DFT results

[revPBE] Tl₃AsSe₃ (thallium arsenic selenide) [R3m, no. 160], (112̄0)-oriented surface, 14.6 Å thick (remark: doubtful: it includes the strain energy of another functional's geometry): surface energy = 0.04 J/m²
[PW91] GeSiTi [C2/c, no. 15], (001)-oriented surface, 8.7 Å thick (remark: doubtful: it includes the strain energy of another functional's geometry): surface energy = 1.66 J/m²
[PBEsol] ordered AlAs₀.₅P₀.₅ [Pmc2₁, no. 26], (010)-oriented surface, 6.8 Å thick: surface energy = 0.73 J/m²
[SevenNet-0+D3(BJ) (machine-learned potential)] SiGeN2O [P21], (100) surface, 19.3 Å film: surface energy = 1.83 J/m²
[PBEsol] 2H-LiNbS₂, (112̄0)-oriented surface, 5.0 Å thick: surface energy = 1.57 J/m²
[PET-OMat-S (machine-learned potential)] FeSb2 [Pnnm], (010) surface, 9.8 Å film: surface energy = 0.87 J/m²
[LDA] HfN (hafnium mononitride) [P6₃/mmc, no. 194], (101̄0)-oriented surface, 5.4 Å thick: surface energy = 2.66 J/m²
[PW91] rock-salt ZrN [Fm-3m], (001) surface, 20.5 Å film (remark: doubtful: it includes the strain energy of another functional's geometry): surface energy = 1.35 J/m²
[PBE] CoB (cobalt monoboride) [Pnma, no. 62], (100)-oriented surface, 10.2 Å thick (remark: doubtful: it includes the strain energy of another functional's geometry): surface energy = 3.04 J/m²
[RPBE] β-Si3N4 [P63/m], (0001) surface, 7.3 Å film (remark: doubtful: it includes the strain energy of another functional's geometry): surface energy = 2.50 J/m² [experiment: Si3N4 (phase not stated): mean surface energy 1.8 J/m² (clean powder surface)]
[optB88-vdW] BaZnOS (barium zinc oxysulfide) [Cmcm, no. 63], (100)-oriented surface, 5.9 Å thick (remark: doubtful: it includes the strain energy of another functional's geometry): surface energy = 1.06 J/m²
[MACE-MPA-0 (machine-learned potential)] RuCoSi2 [P21], (100) surface, 9.1 Å film: surface energy = 2.37 J/m²
[rigid-ion Morse (force field)] magnesium zinc oxide (Mg₂ZnO₃) [P3̄m1, no. 164], (112̄0)-oriented surface, 4.5 Å thick: surface energy = 2.03 J/m²
[SevenNet-0 (machine-learned potential)] intermetallic CoNi₂Al₂ [Imm2, no. 44], (010)-oriented surface, 5.3 Å thick: surface energy = 1.96 J/m²
[PET-OMAD-S (machine-learned potential)] Al₃AsN₂ [P3m1, no. 156], (112̄0)-oriented surface, 6.5 Å thick: surface energy = 0.63 J/m²
[revPBE] GaAl3N3P [P3m1], (11-20) surface, 6.6 Å film (remark: doubtful: it includes the strain energy of another functional's geometry): surface energy = 0.87 J/m²